GGA-PBEsol gives Cu-for-Co substitution at the B20 CoSi(001)//O-terminated α-quartz SiO2(0001) coincidence interface (one solute atom per 1.54 nm², with SiO2 strained 2.9% and 1.8% to fit a 8:7 surface-cell match at 0° rotation) (remark: not checked against measurements; an idealized interface, with no sites tried inside the SiO2; the partner has distorted; the host has moments that may be an artifact; the interface was relaxed in a higher electronic state) a solute binding energy at the most stable site relative to a substitutional site in bulk CoSi, negative if bound of -1.60 eV.